Crystal	Symmetry	System	Functional	Calculated band gap [eV]
monoclinic PtNi2Cu3 (010)	Cm, no. 8	6.5 Å thick film	HSE03	0.0
orthorhombic SrPtH4 (001)	Immm, no. 71	3.5 Å thick film	DFT (r2SCAN)	2.1